First-principles data

* Si solute at the bcc W Σ7 (321)[1̄11] STGB, substituting for W, 2.66 solute atoms per nm²: r²SCAN shortest Si–W interatomic distance 2.50 Å, net Bader charge of the Si solute atom -0.49 e, solute-induced expansion normal to the boundary (relative to the clean boundary) -0.14 Å